Calculated properties

formula, symmetry, system, functional, remark, result
SiCl2F(a) → SiClF(a) + Cl(a) on Ti5Si3(0001)-Si/Ti, -, -, harmonic transition-state theory on r2SCAN+rVV10//rev-vdW-DF2, "the same calculation in rev-vdW-DF2 missed its lab check on barriers; run without spin, with rev-vdW-DF2's change with spin added; the program warned about an electronic state", lg(k_fwd/s⁻¹) at 200 °C 4.0; lg(k_fwd/s⁻¹) at 300 °C 5.5; lg(k_fwd/s⁻¹) at 400 °C 6.6; base-10 logarithm of the per-site reverse rate constant in s⁻¹ at 300 °C and unit coverages -6.0
zinc blende CdTe, -, Ag interstitial defect, DD-RSH-CAM, a lower state may be missing; this method missed its lab check, most positive stable charge state 1 e; lowest stable charge state 0.00 e
HfO2 (hafnium oxide), Pca21, "complex of a N substitutional on O and a N substitutional on O, charge +1, at a 3-fold site of O, C1 symmetry, local vibrational mode: the only one, mainly a stretch of N-N", PBEsol at r2SCAN's lattice, "its lab check passed, but had no case like this", harmonic vibrational frequency 1110 1/cm
α-Al2O3, -, "complex of a N substitutional on O and an Y substitutional on Al, charge 0, spin 1/2, about C1 symmetry, nucleus: Y with 5 O at 2.06 to 2.28 Å and 1 N at 2.31 Å, part of the defect, 2.31 Å from the atom with the most spin", HSE06, the isotropic part lacks core polarization, ⁸⁹Y principal hyperfine coupling constant (smallest in magnitude) -23.3 MHz; ⁸⁹Y HFC principal value (middle in magnitude) -23.5 MHz; ⁸⁹Y hyperfine A-tensor eigenvalue of largest magnitude -44.6 MHz
isolated Cr atom adsorbed at the B-type ledge of Au(111) (triangular microfacet geometry), -, -, RPBE, the same calculation in r2SCAN+rVV10 missed its lab check on barriers, upper-terrace diffusion barrier (hopping) 0.088 eV; activation energy for adatom hopping along the foot of the step 0.270 eV; E_hop for descent over the step (from the upper edge) 0.351 eV; Ehrlich–Schwoebel barrier for hopping (step-descent saddle energy minus terrace saddle energy) 0.281 eV; E_ex for descent of the step (from the upper edge) 0.066 eV; excess energy of the exchange-descent transition state over the terrace-diffusion transition state -0.004 eV
"F/1H-MoS2 (one F atom, free-standing monolayer, one top-side V_S)", -, -, r2SCAN+rVV10, bonds of the sheet break open; the atom probably desorbs more easily than it passes, zero-point correction to the barrier to pass through the sheet from where it lands (from above) -0.01 eV
clean C54 TiSi2(001) surface, -, "C atom (bonded to H, 2 C and Ru, and to Ti of the surface) of intact adsorbed RuCp2, adsorbed at an areal density of 0.64/nm²", r2SCAN+rVV10, "the thin slab distorts; the surface is metastable, as it has a lower form; partly dissociated, with a bond stretched by over 18%; a bond of the surface opens", C-H bond distance 1.10 Å; C-C bond length (min) 1.45 Å; largest bonded C–C distance 1.53 Å; C-Ru bond distance 2.23 Å; d(C–Ti_surf) 2.37 Å; vertical offset Δz from the highest non-H atom of the pre-adsorption surface 2.2 Å
transition state of the gas-phase oxidative addition Rh(C2H4)(acac) + CH4 → RhH(C2H4)(acac)(CH3), -, singlet path; acac: acetylacetonate, ωB97X-D3(BJ), -, interatomic distance R(C-H) of the cleaving bond 1.75 Å; MBO of the breaking C–H bond 0.20; forming Rh–C bond length 2.05 Å; Mayer bond index for the forming Rh-C bond 0.90; forming Rh–H bond length 1.50 Å; Mayer bond index for the forming Rh-H bond 0.80
reaction of Si(OH)3(OGa(OH)2(H2O)) with H2O2 in water to yield Ga(OH)2(OOH)(H2O) and Si(OH)4, -, "in pure water, 1 M undissociated molecules, continuum solvation only", PBE0-D3(BJ)/SMD//B3LYP-D4, checked against only a few measurements, change in Gibbs energy on reaction at 25 °C 24.6 kJ/mol
Ru, P63/mmc, "atomic Br_ads on the (0001) face, unreconstructed vicinal (01-19) surface, close-packed B steps (triangular microfacet) alternating with A steps, mean terrace width 10.5 Å, Br adsorbed in an hcp hollow site at the terrace center, bound to 3 terrace Ru atoms, one Br per 8.1 Å of step length", RPBE on rescaled PBEsol geometries, not checked against measurements, relative energy ΔE with respect to the most favorable terrace site 0.08 eV
ordered Hf0.5Zr0.5O2, Pc, "complex of a Mg substitutional on Hf and a Sr substitutional on Hf, polar orthorhombic phase, Hf and Zr in alternate (001) planes, charge -1, spin 1/2, about C1 symmetry, nucleus: Hf with 7 O at 2.05 to 2.27 Å, 4.56 Å from the atom with the most spin", DD-PBE0 on HSE06 geometries, this charge is never the stable one; the isotropic part lacks core polarization, isotropic hyperfine coupling constant of ¹⁷⁷Hf 0.74 MHz; axial part (A∥ − A_iso)/2 of the ¹⁷⁷Hf hyperfine tensor 0.22 MHz
"Al–Gd co-doped polar o-phase Hf0.5Zr0.5O2 (Pca2_1) with Al on 3.12% and Gd on 3.12% of cation sites, compensated by vacancies on 1.56% of O sites", -, "σ = 0, Hf15Zr15AlGdO63 SQS (one configuration), homogeneous P reversal through Pbcm, O anions traversing the metal planes", LDA, the same calculation in r2SCAN+rVV10 missed its lab check; real films switch at far lower fields, "E_c (intrinsic, max. path slope, forward) 14.9 MV/cm; intrinsic E_c from the steepest slope of the path (backward) 14.5 MV/cm"